PBE+D3(BJ) gives the (0001) surface plane of hexagonal Na$_{3}$P (13.3 Å film) (remark: doubtful: it includes the strain energy of another functional's geometry) a surface energy γ of 0.52 J m⁻². DFT (PBE) gives SrMgC2O6 in Pmc21 a bulk modulus B of 64 GPa. DFT (PBEsol) predicts that a neutral Sn vacancy (next to 1 C) in Sn3CGe2 in P3m1 (24-atom cell) (remark: doubtful) has a density of electronic states g(E) within roughly 0.4 eV on either side of the Fermi level of 0.331 states/eV per atom. DFT (PBE) gives neutral Al$_{Ni}$ (site 1 of 2) in Co$_{2}$Ni$_{3}$Al$_{5}$ in #65 (40-atom cell) a density of electronic states g(E) within roughly 0.4 eV on either side of the Fermi level of 0.467 states/eV per atom.